Relaxed structures from a DFT study of the reaction Ti(N(CH3)2)3(Cp)* → Ti(N(CH3)2)3* + (Cp)* on Si-terminated C54-TiSi2(111) precovered with 4.4 I per nm²

They can include metastable forms and reference structures, such as a clean host or a free molecule. Learned potentials proposed many of the starting structures, and made any amorphous part.

A slab (I8Si64Ti32), relaxed in rev-vdW-DF2 with the first 40 atoms held:
104
Lattice="13.9682 0 0 -5.9337 13.0041 0 0 0 30" pbc="T T F"
Si 10.981 0.555 6
Si 1.509 2.181 6
Si 6.006 3.806 6
Si 10.502 5.432 6
Si 1.03 7.057 6
Si 5.526 8.683 6
Si -3.946 10.308 6
Si 0.551 11.934 6
Si 8.08 1.548 6.934
Si -1.392 3.174 6.934
Si 3.104 4.799 6.934
Si 7.601 6.425 6.934
Si -1.871 8.05 6.934
Si 2.625 9.676 6.934
Si 7.122 11.301 6.934
Si -2.35 12.927 6.934
Ti 13.449 0.798 7.256
Ti 3.977 2.423 7.256
Ti 8.473 4.049 7.256
Ti -0.999 5.674 7.256
Ti 3.498 7.3 7.256
Ti 7.994 8.925 7.256
Ti -1.478 10.551 7.256
Ti 3.019 12.176 7.256
Ti 6.051 0.165 8.19
Ti 10.548 1.791 8.19
Ti 1.076 3.416 8.19
Ti 5.572 5.042 8.19
Ti 10.068 6.667 8.19
Ti 0.597 8.293 8.19
Ti 5.093 9.918 8.19
Ti -4.379 11.544 8.19
Si 1.948 1.04 8.512
Si 6.445 2.666 8.512
Si 10.941 4.291 8.512
Si 1.469 5.917 8.512
Si 5.965 7.542 8.512
Si -3.506 9.168 8.512
Si 0.99 10.793 8.512
Si 5.486 12.419 8.512
Si 8.468 0.472 9.433
Si 8.03 5.342 9.449
Si -1.445 6.981 9.438
Si 3.045 8.614 9.427
Si 7.521 10.232 9.437
Si -1.959 11.828 9.445
Si 12.971 2.095 9.454
Si 3.505 3.719 9.451
Si 4.326 1.292 9.723
Si 8.833 2.929 9.719
Si -0.649 4.572 9.72
Si 3.838 6.216 9.735
Si 8.335 7.841 9.728
Si -1.124 9.434 9.709
Si 3.378 11.067 9.736
Si 7.874 12.679 9.748
Si 10.911 0.68 10.521
Si 1.439 2.287 10.496
Si 5.953 3.9 10.494
Si 10.461 5.542 10.492
Si 0.943 7.152 10.513
Si 0.482 12.044 10.55
Si 5.485 8.745 10.644
Si -4.045 10.391 10.552
Ti 6.789 1.524 11.106
Ti 11.289 3.158 11.113
Ti 1.843 4.76 11.129
Ti 6.357 6.345 11.099
Ti -3.118 8.009 11.142
Ti 1.333 9.639 11.099
Ti 5.823 11.271 11.122
Ti -3.65 12.894 11.119
Ti -1.589 10.62 11.882
Ti 13.394 0.901 11.989
Ti 3.967 2.476 11.972
Ti 8.44 4.117 11.957
Ti -1.05 5.782 11.96
Ti 3.523 7.381 12.027
Ti 7.861 8.993 11.991
Ti 2.908 12.267 11.998
Si 3.735 9.891 12.13
Si 4.753 0.108 12.177
Si 9.256 1.768 12.176
Si -0.744 8.315 12.249
Si 8.226 11.534 12.217
Si -0.239 3.43 12.261
Si 4.273 4.996 12.256
Si 8.699 6.653 12.292
Si 10.614 5.293 12.831
Si 11.048 0.284 12.876
Si 1.616 2.014 12.853
Si 6.14 3.556 12.855
Si 1.157 7.005 12.854
Si -3.865 10.224 12.922
Si 0.554 11.572 12.907
Si 5.634 9.138 13.261
I -0.46 4.82 14.743
I 4.205 6.307 14.658
I 8.585 7.889 14.707
I 12.655 0.724 14.887
I 3.305 2.048 14.894
I 7.824 3.664 14.906
I 2.204 11.999 14.874
I 5.404 9.905 15.692
